DFT results

Ga3Al2As3Sb2 (Cm); r²SCAN+rVV10; theoretical smallest direct gap: 1.156 eV
La2Nb25C27 (R-3m), far pair; r2SCAN meta-GGA; density of states within about 0.4 eV of the Fermi level: 0.346 states/eV per atom
Ga3BP4 (#38), substitutional germanium on the boron site (Ge_B), site fraction 1/4; r2SCAN meta-GGA; lattice constant a: 3.774 Å; lattice constant b: 7.465 Å; lattice constant c: 10.54 Å; mean distance from the doped site to its 4 nearest neighbours: 2.455 Å; change in volume per atom: 3.254 %
Cd3ZnS3Te (#156), (11-20) surface, film 4.1 angstroms in thickness; HSE06 hybrid DFT; theoretical band gap: 3.4 eV
PrAl2Si2 (P-3m1); DFT (PBEsol); magnetic moment: 0.5 μB/atom
Au2Ag7Ga2 (#12), (110) surface, film 13.9 angstroms in thickness; PET-OMAD-S (machine-learned potential); surface energy: 0.9 J/m2
BaSiS3 (#12); HSE06 hybrid DFT; volume: 26 Å³/atom
La3Rh2In3 (#189); r2SCAN meta-GGA; density of states within about 0.4 eV of the Fermi level: 0.702 states/eV per atom; shear modulus (Hill average): 24.62 GPa; Young's modulus (Hill average): 66.18 GPa; elastic constant C11: 100.7 GPa; elastic constant C12: 60.28 GPa; elastic constant C13: 56.84 GPa
Zr2WMoC4 (P2/m), neutral Zr-on-W antisite, 32-atom cell, from the pure elements; DFT (PBEsol); formation energy: -1.5 eV
La2S3 (#12), (010) surface, film 12.6 angstroms in thickness; DFT (PBEsol); surface energy: 0.4 J/m2
Ca4Mg3H14 (P-62m), neutral H vacancy (12-fold site), 63-atom cell; DFT (PBEsol); theoretical widest gap near the Fermi level: 1.992 eV; theoretical gap between filled and empty levels: 0.633 eV
ScIn2N3 (#164); DFT-LDA; electron effective mass: 0.16 m_e
Ba2MgRuO6 (#225); HSE06 hybrid DFT (remark: not the ground state); largest spin moment on one atom: 1.276 μB
HfW2RuO8 (Cmm2), (010) surface, 3.4 Å film; r²SCAN+rVV10; ionization potential: 6.7 eV
Ni3In (P63/mmc), Na substituting for In, 1 in 6; r2SCAN meta-GGA; density of states within about 0.4 eV of the Fermi level: 0.831 states/eV per atom; largest spin moment on one atom: 0.385 μB
MgGa5 (#155), substitutional calcium on the magnesium site (Ca_Mg), x_Ca = 25%; DFT (PBEsol); lattice constant a: 5.155 Å; lattice constant c: 14.35 Å; mean distance from the doped site to its 12 nearest neighbours: 3.035 Å; change in volume per atom: 1.879 %